First-principles data

When the (110) NiCuAl2 surface [Fm-3m] (6.2 Å thick) is calculated with HSE06 hybrid DFT (remark: doubtful), the work function is 4.9 eV.

We ran DFT-LDA on a (110) film of ScNi (thickness ≈ 9 Å, Pd substituted for the outermost Ni) and found that its work function is 3.9 eV.

When the (100) Zr2Rh2Au surface [P4/mbm] (3.7 Å thick) is calculated with r²SCAN+SOC, the work function is 4.0 eV.

When a (11-20) film of SrCu (thickness ≈ 8 Å, Li substituted for the outermost Cu) is calculated with DFT (PBEsol), the work function is 3.0 eV.

We ran r²SCAN+rVV10 on the (100) surface of Ti2Co2Cu [P4/mbm] (10.0 Å film) and found that its work function is 4.0 eV.

We ran N12 on the (11-20) TiNbNi2Zn2 surface [P-3m1] (8.5 Å thick) and found that its work function is 4.3 eV.

When the (11-20) Hf4AuGaN2 surface [P-6m2] (6.4 Å thick) is calculated with HSE06 hybrid DFT, the work function is 3.3 eV.

When the (010) Sc6ZnSe5 surface [C2/m] (17.2 Å thick) is calculated with HISS, the work function is 2.8 eV.

We ran HISS on the (10-11) ZrTa2Ir2Ga2 surface [R-3m] (11.1 Å thick) and found that its work function is 4.6 eV.

We ran HSE06+D3(BJ) on a sheet of PtTa2S6 [C2/m] (2 layers thick) and found that its work function is 5.7 eV.

When the (100) Sr3AsBi surface [Pmmn] (4.8 Å thick) is calculated with DFT (PBEsol), the work function is 2.8 eV.

We ran HSE06 hybrid DFT on the (110) CaLaPdAu surface [F-43m] (12.7 Å thick) and found that its work function is 2.7 eV.

When the (10-10) surface of Pt3SeTe5 [P31m] (6.0 Å film) is calculated with r2SCAN meta-GGA, the work function is 5.2 eV.

When the (10-11) Ti3Al surface [P6_3/mmc] (10.1 Å thick) is calculated with HISS, the work function is 3.9 eV.

When the (100) Mg2Pd2In3 surface [C2/m] (4.6 Å thick) is calculated with r2SCAN meta-GGA, the work function is 3.9 eV.

We ran r2SCAN meta-GGA on the (100) surface of Ba2LaRh [P4/nmm] (6.1 Å film) and found that its work function is 2.4 eV.